Computed values

orthorhombic TiGeO4 (Pnc2), Bi_Ti center, 1 in 4 | RPBE (remark: doubtful: it includes the strain energy of another functional's geometry) | substitution energy 7.23 eV
tetragonal LiPt3CdZn3 (P-4m2), Na_Li center, 1 in 4 | DFT-PBEsol | substitution energy 1.38 eV